According to r²SCAN, nitrogen replacing oxygen (NO) (6-fold site) in LTO La2CuO4 (dopant: N, 6.25%) has an average DOS within approximately ±0.4 eV of the Fermi level of 0.166 states/eV per atom.
At the PET-OMat-S (machine-learned potential) level, trigonal ZrCo6Si4Ge2 (space group No. 156) shows a V/N of 12 Å3/atom.
According to PBE, the neutral cadmium vacancy (VCd) in hexagonal CdSe (supercell of 36 atoms) (remark: doubtful: the moment doesn't fit the electron count, so bands are partly filled on this k-mesh) has a net spin magnetic moment per cell of 0.504 Bohr magnetons and a maximum site-projected spin moment of 0.062 Bohr magnetons.
According to WC, the (010) facet of orthorhombic Ba2Sn (space group No. 62) (thickness t = 11.1 Å) has an ionization potential (IP) of 2.3 eV.
According to HSE06@PBE, the (100) surface of Si2CN4 (space group Aea2) (8.3 Å film) has a calculated bandgap energy of 5.0 eV.
According to rSCAN, triclinic SnGeTeSe (space group No. 1) (remark: doubtful: the gap is so narrow that the bands may be crossed or inverted) has a calculated bandgap energy of 0.1 eV.
At the PET-OMat-S (machine-learned potential) level, the (10-10) facet of trigonal Ta2NbC3 (space group No. 164) (thickness t = 11.0 Å) shows a surface energy of 3.0 J m-2.
At the HSE06 level, tetragonal Li11CuNb4S16 (space group No. 121) shows a calculated max. energy gap near EF of 3.354 eV and a calculated E_gap (HOMO-LUMO) of 3.354 eV.
At the r²SCAN level, hafnium replacing indium (HfIn) in InSb (1 out of 16) shows a net spin magnetic moment per cell of 0.928 Bohr magnetons and a maximum site-projected spin moment of 0.436 Bohr magnetons.
At the PBE level, Cd substituting for Cu in CuGaSSe (space group Cc) (under +0.75% of biaxial strain in the (001) plane ({001} on the underlying tetragonal axes), 12.5% Cd) shows a unit-cell parameter a of 7.865 Å, a cell parameter along the b axis of 7.868 Å, a lattice constant c of 6.795 Å, an average of the 4 shortest interatomic distances from the doping site of 2.596 Å and a relative change in volume per atom of 2.737 %.
At the PBE level, the neutral zirconium vacancy (VZr) (6-fold site) in orthorhombic Zr3Hf3N8 (space group No. 44) (supercell of 28 atoms) (remark: doubtful) shows a net spin magnetic moment per cell of 1.974 Bohr magnetons.
According to PBEsol, the (11-20) facet of trigonal Ni2GaAl2 (space group No. 156) (thickness t = 6.0 Å) has an average nearest-neighbor distance of 2.391 Å, a geometric slab thickness excluding atomic radii of 4.105 Å and a shortest interatomic distance d_min of 2.338 Å.
At the PBEsol level, the (0001) facet of hexagonal NaBi3 (space group No. 194) (thickness t = 11.2 Å) shows an average DOS within approximately ±0.2 eV of the Fermi level of 0.653 states/eV per atom.
According to HSE06, the (110) surface of GeSe2 (space group I-42d) (15.0 Å film) has an EA of 4.5 eV.
At the PET-OMat-S (machine-learned potential) level, Zn substituting for Al (site 1 of 5) in Ga2Al5As5Sb2 (space group Cm) (1 in 15) shows a substitution energy E_sub of 0.4 eV.
At the LDA level, trigonal MnFeTe2 (space group No. 164) shows a net magnetic moment μ of 1.2 μB per atom.
According to LDA, the (11-20) facet of trigonal Ga3AlAs4 (space group No. 156) (thickness t = 8.0 Å) has an EA of 4.0 eV.
According to PBE0@PBE, the (11-20) facet of trigonal Ga3PAs2 (space group No. 156) (thickness t = 5.9 Å) has a calculated smallest valence-to-conduction band gap at the same k-point of 1.932 eV.
At the PBE level, the (100) facet of tetragonal La2Ni2In (space group No. 127) (thickness t = 3.8 Å) (remark: doubtful) shows an average DOS within approximately ±0.2 eV of the Fermi level of 0.739 states/eV per atom.
As measured, SnO2 (P42/mnm) has an ionisation energy of 7.9 eV (valence band maximum relative to vacuum). According to PBEsol, the (001) facet of tetragonal rutile SnO2 (thickness t = 6.4 Å) has an ionization potential (IP) of 6.9 eV.
According to vdW-DF-cx, neutral interstitial selenium (Se_i) in trigonal Sn2Pt2SSe7 (space group No. 156) (vs. pure elements, 36 atoms/cell) (remark: doubtful: it includes the strain energy of another functional's geometry) has a defect formation enthalpy ΔHf of 2.1 eV.
According to PET-OMat-S (machine-learned potential), the (11-20) surface of Ti4CoAlN2 (space group P-6m2) (5.9 Å film) has a surface energy of 2.0 J m-2.
According to PBE, monoclinic Li2Na5AgO4 (space group No. 12) has an arithmetic mean of the Voigt and Reuss shear moduli of 13.97 GPa, a VRH Young's modulus of 37.63 GPa, a highest Gamma-point phonon wavenumber of the calculated cell of 515.7 cm^-1, a VRH Poisson's ratio of 0.346, a longitudinal sound speed in the polycrystalline material of 4.601 km/s and a transverse wave speed cT in a polycrystalline solid of 2.230 km/s.
At the MACE-MPA-0+D3(BJ) (machine-learned potential) level, Sb substituting for Se (site 1 of 4) in WMoS2Se2 (space group Pm) (1 in 8) shows a substitution energy E_sub of 1.5 eV.